DFT results

At the HSE06 level, the B-C pair (B_Si–C_Si) in alpha-quartz SiO2 (charge 0, spin 1/2, about C1 symmetry, nucleus: O with 2 Si at 1.60 to 1.62 Å, 2.55 Å from the atom with the most spin) shows a net p spin on the atom (in its PAW sphere) of 0.022 electrons.

According to HSE06, an O interstitial (O_i) in o-HfO2 (Pca2_1) (charge -1, spin 1/2, about C1 symmetry, nucleus: O with 3 Hf at 2.03 to 2.18 Å, 2.37 Å from the atom with the most spin) (remark: this charge is never the stable one; the electron may be partly the host's own) has a net p spin on the atom (in its PAW sphere) of 0.014 electrons.